Task: estimate the r²SCANh result for Pa2Ba2O7 (No. 227).
Answer: calculated band gap 2.37 eV

Task: estimate the DD-r²SCANH with spin-orbit coupling result for Al4Ga2AuCu5O12 (No. 10).
Answer: calculated band gap 3.26 eV

Measurements on Ga2HgS4 (I-4) find a band gap of 2.84 eV (defect chalcopyrite, 298 K).
Q: What does DD-r²SCANH with spin-orbit coupling give for defect chalcopyrite Ga2HgS4?
A: The calculated band gap is 3.05 eV.

Q: What does r²SCAN give for OsY (No. 221)?
A: The calculated band gap is 0.00 eV.